Simulation summary

Crystal & Space group & Functional & Result & observed \\
\hline
MgIn$_{2}$N$_{2}$ & R$\bar{3}$m & r2SCAN+rVV10 & theoretical density 6.50 g cm⁻³; ΔE vs. competing phases 0 meV atom⁻¹; atomisation energy per atom 3.74 eV per atom & - \\
BaLaAg$_{2}$O$_{4}$ & P4/mmm & r²SCAN & theoretical density 7.21 g cm⁻³; ΔE vs. competing phases 101 meV atom⁻¹; atomisation energy per atom 4.79 eV per atom; electronic density of states at the Fermi level N(E$_{F}$) 0.11 per eV per atom & - \\
Pb2Ti3SnW3O18 & P-1 & r²SCAN & theoretical density 7.52 g cm⁻³; ΔE vs. competing phases 24 meV atom⁻¹; atomisation energy per atom 6.09 eV per atom & - \\
Li$_{2}$Ba$_{3}$Zr(PO$_{4}$)$_{4}$ & P3 & r²SCAN & theoretical density 3.99 g cm⁻³; ΔE vs. competing phases 17 meV atom⁻¹; atomisation energy per atom 5.83 eV per atom & - \\
ordered Sn$_{0.5}$Ge$_{0.5}$Te & Fd$\bar{3}$m & r2SCAN+rVV10 & theoretical density 6.42 g cm⁻³; ΔE vs. competing phases 33 meV atom⁻¹; atomisation energy per atom 3.28 eV per atom & - \\
CuTaVO$_{6}$ & P2$_{1}$/c & r²SCAN & theoretical density 6.71 g cm⁻³; ΔE vs. competing phases 44 meV atom⁻¹; atomisation energy per atom 6.06 eV per atom & - \\
Ni2Pd3 & C2/m & r²SCAN & theoretical density 10.78 g cm⁻³; ΔE vs. competing phases 43 meV atom⁻¹; atomisation energy per atom 4.30 eV per atom; electronic density of states at the Fermi level N(E$_{F}$) 0.75 per eV per atom & - \\
LaGaN$_{2}$ & Pna2$_{1}$ & r²SCAN & theoretical density 6.25 g cm⁻³; ΔE vs. competing phases 119 meV atom⁻¹; atomisation energy per atom 5.08 eV per atom & - \\
Y$_{2}$NiRh & Fm$\bar{3}$m & GGA-PBEsol & theoretical density 7.41 g cm⁻³; ΔE vs. competing phases 37 meV atom⁻¹; electronic density of states at the Fermi level N(E$_{F}$) 0.54 per eV per atom & - \\
La3TeI7 & P3m1 & optB86b-vdW & theoretical density 4.78 g cm⁻³; ΔE vs. competing phases 105 meV atom⁻¹ & - \\
SrPbHf$_{2}$O$_{6}$ & Pmn2$_{1}$ & r²SCAN & theoretical density 8.99 g cm⁻³; ΔE vs. competing phases 11 meV atom⁻¹; atomisation energy per atom 6.64 eV per atom & - \\
Cs2Hg2ZnSnSb4 & P42/mcm & HSE06 & theoretical density 6.33 g cm⁻³; ΔE vs. competing phases 103 meV atom⁻¹ & - \\
Li3CaSbO5 & P-1 & r²SCAN & theoretical density 4.11 g cm⁻³; atomisation energy per atom 4.60 eV per atom & - \\
LiVS2 & P31m & r²SCAN & theoretical density 3.19 g cm⁻³; ΔE vs. competing phases -26 meV atom⁻¹; atomisation energy per atom 4.41 eV per atom & - \\
Cs$_{2}$LaReN$_{4}$ & P2$_{1}$ & r²SCAN & theoretical density 5.92 g cm⁻³; ΔE vs. competing phases -61 meV atom⁻¹; atomisation energy per atom 4.81 eV per atom & - \\
Ca$_{2}$(O$_{2}$)F$_{2}$ & C2/m & r2SCAN+rVV10 & theoretical density 3.27 g cm⁻³; ΔE vs. competing phases 27 meV atom⁻¹; atomisation energy per atom 5.21 eV per atom & - \\
Sc$_{5}$As$_{4}$Te & Immm & r²SCAN & theoretical density 5.04 g cm⁻³; ΔE vs. competing phases 31 meV atom⁻¹; atomisation energy per atom 4.94 eV per atom; electronic density of states at the Fermi level N(E$_{F}$) 0.21 per eV per atom & - \\
Be$_{2}$PH & P2$_{1}$/m & r2SCAN+rVV10 & theoretical density 1.89 g cm⁻³; ΔE vs. competing phases 86 meV atom⁻¹; atomisation energy per atom 3.57 eV per atom & - \\
GeTe$_{3}$ & R$\bar{3}$m & vdW-DF3-opt2 & theoretical density 6.56 g cm⁻³; electronic density of states at the Fermi level N(E$_{F}$) 0.644 per eV per atom & - \\
LiNO3 & R-3c & r²SCAN & theoretical density 2.42 g cm⁻³; ΔE vs. competing phases -271 meV atom⁻¹; atomisation energy per atom 3.98 eV per atom & density = 2.38 g/cm³ (given as specific gravity) \\
B-V2O5 & C2/c & r2SCAN+U & theoretical density 4.23 g cm⁻³; ΔE vs. competing phases 49 meV atom⁻¹ & V2O5 (Pmmn): density = 3.4 g/cm³ (given as relative density) \\
CsBa3 & Fm-3m & r2SCAN+rVV10 & theoretical density 3.20 g cm⁻³; ΔE vs. competing phases 141 meV atom⁻¹; atomisation energy per atom 1.72 eV per atom; electronic density of states at the Fermi level N(E$_{F}$) 0.97 per eV per atom & - \\
half-Heusler MgAuSn & - & GGA-PBEsol & theoretical density 8.54 g cm⁻³; ΔE vs. competing phases -68 meV atom⁻¹; electronic density of states at the Fermi level N(E$_{F}$) 0.34 per eV per atom & - \\
BiMg30O32 & P4/mmm & r²SCAN & theoretical density 3.95 g cm⁻³; ΔE vs. competing phases 53 meV atom⁻¹; atomisation energy per atom 5.12 eV per atom & - \\
LuHO & Pnma & r²SCAN & theoretical density 9.20 g cm⁻³; ΔE vs. competing phases 10 meV atom⁻¹; atomisation energy per atom 5.63 eV per atom & - \\
Mn2AlHfSiN5 & P21 & r²SCAN & theoretical density 5.82 g cm⁻³; ΔE vs. competing phases 82 meV atom⁻¹; atomisation energy per atom 5.70 eV per atom & - \\
PaAsSe & P4/nmm & GGA-PBEsol & theoretical density 9.96 g cm⁻³; ΔE vs. competing phases 0 meV atom⁻¹; electronic density of states at the Fermi level N(E$_{F}$) 1.49 per eV per atom & - \\
MgCo$_{2}$ & Fd$\bar{3}$m & r²SCAN & theoretical density 5.97 g cm⁻³; atomisation energy per atom 3.69 eV per atom; electronic density of states at the Fermi level N(E$_{F}$) 0.67 per eV per atom & - \\
BeCo$_{2}$S$_{4}$ & Fd$\bar{3}$m & r²SCAN & theoretical density 4.19 g cm⁻³; ΔE vs. competing phases 38 meV atom⁻¹; atomisation energy per atom 4.26 eV per atom & - \\
Zn$_{5}$(CN$_{2}$)$_{4}$(OH)F & Imm2 & r2SCAN+rVV10 & theoretical density 3.41 g cm⁻³; ΔE vs. competing phases 40 meV atom⁻¹; atomisation energy per atom 4.65 eV per atom & - \\
Cs4Ba3Bi(CO3)4SeF3 & Pm & rev-vdW-DF2 & theoretical density 4.51 g cm⁻³; ΔE vs. competing phases 35 meV atom⁻¹ & - \\
CuAlGe$_{2}$As$_{4}$ & I$\bar{4}$ & r²SCAN & theoretical density 5.02 g cm⁻³; ΔE vs. competing phases 4 meV atom⁻¹; atomisation energy per atom 3.54 eV per atom & - \\